PBEsol gives the (101) facet of tetragonal Y$_{5}$Au$_{4}$Al [P4/mmm] (13.9 Å thick) a density of states within about 0.2 eV of the Fermi energy of 0.766 states/eV per atom. r2SCAN predicts that the (001) surface of Ca2ScO3 [Immm] (4.9 Å film) has a density of states within about 0.2 eV of the Fermi energy of 0.387 states/eV per atom. r2SCAN gives the (110) facet of tetragonal Ag$_{2}$Cu$_{7}$ [I4/mmm] (7.7 Å thick) a density of states within about 0.2 eV of the Fermi energy of 0.299 states/eV per atom. PBEsol predicts that the (10$\bar{1}$1) facet of rhombohedral Ca$_{4}$Ga$_{2}$Al [R$\bar{3}$m] (8.7 Å thick) has a density of states within about 0.2 eV of the Fermi energy of 1.226 states/eV per atom. mBEEF predicts that rhombohedral Ge$_{2}$Te$_{3}$ [R$\bar{3}$m] has a density of states within about 0.2 eV of the Fermi energy of 0.521 states/eV per atom. PBEsol predicts that the (100) facet of tetragonal BaLaBi [I4/mmm] (7.4 Å thick) has a density of states within about 0.2 eV of the Fermi energy of 1.234 states/eV per atom. PBEsol predicts that monoclinic Zr$_{3}$Ga$_{7}$ [C2/m] has a density of states within about 0.2 eV of the Fermi energy of 0.372 states/eV per atom. rev-vdW-DF2 predicts that a sheet of FeRhSe2 [P-4m2] (3 layers) has a density of states within about 0.2 eV of the Fermi energy of 0.444 states/eV per atom.